Calculated properties

extra O atom at an interstitial site near the amorphous La2O3/amorphous SiO2 interface, 5.3 Å into the amorphous La2O3 from interface 1, bonded to 3 La + 1 O at charge +2, bonded to 4 La at charge -2 by HSE06 hybrid DFT (remark: one site in one model; this method missed its lab check) -> trap energy E_T − E_V for the +2/0 transition, with respect to the a-La2O3 valence band 1.30 eV, (+2/0) charge transition level below the CBM of amorphous La2O3 3.42 eV, trap energy E_T − E_V for the +2/0 transition, with respect to the a-SiO2 valence band 3.45 eV, (+2/0) charge transition level below the CBM of amorphous SiO2 4.03 eV
O-vacancy–F complex near the interface of SiO2 on the basal polar faces of 4H-SiC, 0.7 Å into the amorphous SiO2 from interface 2, the C face, (000-1), of 4H-SiC against SiO2 by HSE06 hybrid DFT (remark: one site in one model; its depth differs with its charge) -> net spin polarization N↑ − N↓ in charge state -1 0.00 Bohr magnetons, shortest bond length of the F atom, to Si, charge state -1 1.571 Å, q_IAO(F), charge state -1 -0.54 e
monoclinic ZrO2, Ga at the Zr position paired with Nb at the Zr position (GaZr–NbZr), charge -1, spin 1/2, about C1 symmetry, nucleus: Nb with 7 O at 1.99 to 2.28 Å, part of the defect and with the most spin by PBEsol on HSE06 geometries -> N↑ − N↓ in the atom's Voronoi cell 0.649 electrons
the reaction HI* → H* + I* on Mo(110) precovered with 2.9 (CH3)3CN per nm², 1.75 nm² cell by harmonic transition-state theory on RPBE//rev-vdW-DF2 (remark: any barrier to entering the layer is left out; the saddle is mainly another motion than the bond's breaking) -> log10 of the reactive sticking coefficient at 300 °C, neglecting site blocking by the layer -7.2
α-cristobalite SiO2(101) slab with 4.9 single Si–OH groups per square nanometer of surface, reaction O-SiH(NMe2)2* + NH3 → O-Si(NH2)(NMe2)2* + H2 (co-reactant's ligand exchange; following O-H* + SiH(NMe2)3 → O-SiH(NMe2)2* + HNMe2; the grafted Si is bonded to one O of the surface), 1.63 nm² cell by HSE06-D3(BJ)//r²SCAN+rVV10 with a CCSD(T) cluster correction (remark: not checked against measurements; includes a rearrangement after desorption) -> E_des of the gas-phase product -0.41 eV
fluorinated α-Al2O3(0001) with 10.2 F/nm², reaction Al* + en(g) → Al(en)* (en = ethylenediamine) at a top Al atom (originally bonded to 3 F and 3 O), in a rebuilt form of the surface, 1.37 nm² cell by r²SCAN+rVV10 (remark: not checked against measurements; a state may be metastable; the surface has many rebuilt forms, and lower ones may exist) -> ΔE_rxn for the ligand-uptake step -3.39 eV
monoclinic HfO2, Sn at the Hf position paired with a N interstitial defect (Sn_Hf–N_i), charge 0, spin 1/2, about C1 symmetry, nucleus: O with 1 Sn at 2.02 Å and 2 Hf at 2.02 to 2.13 Å, 2.76 Å from the atom with the most spin by DD-PBE0 on HSE06 geometries -> isotropic hyperfine parameter a for ¹⁷O -9.11 MHz, axial component of the ¹⁷O hyperfine tensor, (A∥ − A_iso)/2 -3.47 MHz, oxygen-17 quadrupole coupling constant (QCC) -2.64 MHz, N↑ − N↓ in the atom's Voronoi cell 0.020 electrons
bare Ir(100) following chlorine adsorption, 6.8 × 10¹⁴ cm⁻² Cl added, reaction HCl(g) → Cl(surface) + 1/2 H2(g), 1.18 nm² cell by rev-vdW-DF2//r²SCAN+rVV10 (remark: r2SCAN+rVV10 missed its lab check) -> average ΔE of reaction over the coverage range from zero to the present coverage -1.18 eV
reaction of InF3 with SiHCl3 to form In(SiCl3)F2 and HF in the gas phase by transition-state theory with Eckart tunneling on PBE0-D3(BJ)//ωB97X-D3(BJ) (remark: not checked against measurements) -> log10(k_∞/cm³ molecule⁻¹ s⁻¹) at 100 °C -24.3, log10(k_∞/cm³ molecule⁻¹ s⁻¹) at 200 °C -22.2, log10(k_∞/cm³ molecule⁻¹ s⁻¹) at 300 °C -20.8, log10(k_∞/cm³ molecule⁻¹ s⁻¹) at 400 °C -19.8
dissociation of adsorbed N2H4 into 2 NH2* on Ru(10-15) precovered with 1.8 EtCp nm⁻², 1.69 nm² cell by optB88-vdW//rev-vdW-DF2 (remark: not checked against measurements) -> ΔE of reaction with adsorbates at infinite separation -2.61 eV
gas-phase dissociation LaCl2(OtBu)⁻ → LaCl(OtBu) + Cl⁻ by ωB97M-V//ωB97X-D3(BJ) (remark: not checked against measurements) -> ΔE_diss(0 K) 2.74 eV
net reaction WCl6(gas) + 3 CH3CH2OH(gas) → W(solid) + 3 CH3CHO(gas) + 6 HCl(gas) by optB88-vdW//rev-vdW-DF2 (remark: this method missed its lab check, putting depositions too far uphill) -> electronic reaction energy ΔE_r 4.20 eV, Gibbs free energy change at 200 °C for gaseous reactants and products each at 1 bar -0.10 eV, Gibbs free energy change at 300 °C for gaseous reactants and products each at 1 bar -0.83 eV, Gibbs free energy change at 400 °C for gaseous reactants and products each at 1 bar -1.56 eV